{"formula": "BiLaO3", "sg": "P4/nmm, No. 129", "case": "(001) facet", "xc": "r2SCAN+D4", "surface energy per unit area [J/m²]": 0.19}
{"formula": "SrNi2Ge2", "sg": "I4/mmm", "case": "(001) surface, no spin", "xc": "DFT-PBE", "surface energy per unit area [J/m²]": 0.89}
{"formula": "L12 Ir3Ti", "sg": "Pm-3m, No. 221", "case": "(110) facet", "xc": "DFT-r2SCAN", "surface energy per unit area [J/m²]": 3.02}
{"formula": "sapphire (alumina)", "case": "(01-12) facet", "xc": "DFT-r2SCAN", "surface energy per unit area [J/m²]": 1.94, "observed": "Al2O3 (R-3c): mean surface energy 1 J/m² (from equilibrium with liquid nickel, sessile drop)"}